compound  symmetry  method  remark  E_f [eV per atom]
Li5MoNAs2  P4/mmm  r2SCAN  -  -0.54
triclinic ZrTiSi2O8  P1, no. 1  PBEsol  doubtful: it includes the strain energy of another functional's geometry  -2.99
trigonal In3P2As  P3m1, no. 156  PET-OMat-S (machine-learned potential)  -  -0.23
SnSi4C  P3m1  r2SCAN  -  0.48
hexagonal Sc2Ni2N3I3  P-6m2, no. 187  PET-OMat-S (machine-learned potential)  -  -0.02
NbW2CN2  P3m1  r2SCAN  -  -0.19
tetragonal Pb2SnHfO6  P4/mmm, no. 123  LDA  -  -2.24
hexagonal BaSrZr2Te6  P-6m2, no. 187  SevenNet-0 (machine-learned potential)  -  -1.18
trigonal TiTaNbC3  P3m1, no. 156  MACE-MPA-0 (machine-learned potential)  -  -0.73
hexagonal ZrVN2  P-6m2, no. 187  PBEsol  -  -1.43
tetragonal ZrRu2N3  I4/mmm, no. 139  MACE-MPA-0 (machine-learned potential)  -  -0.23
tetragonal PbGeO2  P4/nmm, no. 129  rev-vdW-DF2  -  -1.18